Q: What does PBE0-D3(BJ) give for the gas-phase reaction V(tBu)4 → VH(tBu)3 + Me2C=CH2?
A: The imaginary frequency of the transition state (absolute value) is 73 cm^-1, the breaking C-H bond length in the transition state is 2.150 angstrom, the breaking V-C bond length in the transition state is 3.197 angstrom and the length of the incipient V-H bond at the first-order saddle point is 1.624 angstrom.

Q: What does PBE0-D3(BJ) give for the gas-phase reaction Te(SiMe3)2 + NH3 → Te(SiMe3)(NH2) + SiHMe3?
A: The imaginary frequency of the transition state (absolute value) is 1338 cm^-1, the breaking N-H bond length in the transition state is 1.217 angstrom, the breaking Te-Si bond length in the transition state is 3.306 angstrom, the length of the incipient Si-H bond at the first-order saddle point is 1.978 angstrom and the length of the incipient Te-N bond at the first-order saddle point is 2.155 angstrom.